First-principles data

When an interstitial hydrogen atom (H<sub>i</sub>) in Dy<sub>3</sub>GdNi<sub>4</sub> (Pm, #6) is calculated with r2SCAN (remark: 4f moments left out), the binding energy of one added H atom is 0.47 eV, the volume that one added H atom takes up is 1.4 Å³ and the change of the cell's net moment with one H atom added is -0.20 μB.

We ran r2SCAN on C<sub>2</sub>ScW (Pnma, #62) and found that its bulk modulus is 229 GPa.

When the (001) surface of Nb2S (P4/nmm) (slab: large) is calculated with RPBE, the adsorption energy of H by RPBE is 0.63 eV.

We ran r2SCAN on Cu<sub>2</sub>O<sub>3</sub>Si (Pnma, #62) and found that its density is 4.73 g/cm³, its energy above competing phases is 148 meV/atom and its cohesive energy is 5.12 eV/atom.

We ran r2SCAN on Mg<sub>4</sub>O<sub>16</sub>TeW<sub>3</sub> (P2, #3) and found that its shear modulus is 73 GPa and its Young's modulus is 188 GPa.

When Hf<sub>4</sub>N<sub>5</sub>Rb (R3m, #160) is calculated with r2SCAN, the density is 10.89 g/cm³, the energy above competing phases is 18 meV/atom, the cohesive energy is 6.70 eV/atom and the states at Fermi level is 0.06 per eV per atom.

When the BNb<sub>11</sub>Si<sub>11</sub>Ta (203) surface (P1, #1) is calculated with r2SCAN, the surface energy is 1.51 J/m².

When Bi4Se2S (R-3m) is calculated with r2SCAN+D4, the density is 8.05 g/cm³, the energy above competing phases is 12 meV/atom and the states at Fermi level is 0.08 per eV per atom. Measurements on Bi4Se2S (R-3m) find a density of 8.28 g/cm³ (laitakarite).